DFT-PBEsol predicts that MnCoFe6 (space group No. 25) (pressurized to 8 GPa) has an electronic density of states near the Fermi level (within about 0.2 eV) of 1.151 states/eV per atom. DFT-PBE predicts that Mg2CaHgTe4 (space group No. 160) has a theoretical density of 5.728 g cm⁻³, a mean distance to the closest neighbouring atom of 3.046 Å, a lattice parameter a of 4.336 Å, a length of lattice vector c of 42.71 Å and a mean first-shell distance ⟨R⟩ for the Te site of 3.070 Å. r2SCAN+D3(BJ) predicts that AlB3N4 (space group No. 44) has a lattice parameter a of 2.631 Å, a lattice parameter b of 13.36 Å, a length of lattice vector c of 4.689 Å, a theoretical density of 2.326 g cm⁻³, a mean distance to the closest neighbouring atom of 1.495 Å and a distance from nitrogen to the closest atom in its first coordination shell of 1.363 Å. DFT (LDA) predicts that YMg3Si2 (space group No. 191) (pressurized to 1 GPa) has an electronic density of states near the Fermi level (within about 0.2 eV) of 0.448 states/eV per atom. MACE-MPA-0 (machine-learned potential) predicts that GeSi2N4 (space group No. 6) has a volume of 11.2 Å³/atom. DFT-PBE gives an ultrathin sheet of ScSbSe2Te (+1% in-plane biaxial strain) a mean distance to the closest neighbouring atom of 2.828 Å, a distance between the outermost atomic planes of 6.605 Å, a distance from antimony to the closest atom in its first coordination shell of 2.954 Å and a longest Sb–neighbour distance in the first coordination sphere of 3.050 Å. DFT-PBE predicts that Y3Sc4N7 (space group No. 166) (R-3m chemical order, 14% hetero-pairs) has a volume of 12.9 Å³/atom. DFT-r2SCAN predicts that ordered Al0.25In0.5Ga0.25As (space group No. 111) (remark: without LO-TO splitting) has a highest Γ-point phonon frequency of 339 cm-1.